Calculated properties

Within ωB97M-V//r2SCAN+rVV10, NF₃ adsorbed on bare α-quartz SiO₂(0001) with siloxane-bridge termination (0.70 intact molecules per nm²) (remark: not checked against measurements) is found to have an adsorption energy (negative if bound) of -0.18 eV.
AlCl₃ adsorbate on Si(111) with a complete Si–OH termination layer (0.87 intact molecules per nm²) was studied in RPBE-D3//r2SCAN+rVV10 (remark: not checked against measurements; an idealized termination; counts from the monomer, though the vapour can be largely dimers), where its adsorption energy (negative if bound) equals -1.55 eV.
Within r2SCAN+rVV10, SiF₄ on hydroxylated α-Al₂O₃(0001) with 15.3 bridging OH per nm² (0.73 intact molecules per nm²) (remark: not checked against measurements; a bond of the surface opens) is found to have an adsorption energy (negative if bound) of -0.79 eV.
NH₃ adsorbed on the hydroxylated monoclinic HfO₂ (001) surface (7.6 bridging OH/nm²) (0.95 intact molecules per nm²) was studied in ωB97M-V//r2SCAN+rVV10 (remark: not checked against measurements), where its adsorption energy (negative if bound) equals -1.17 eV.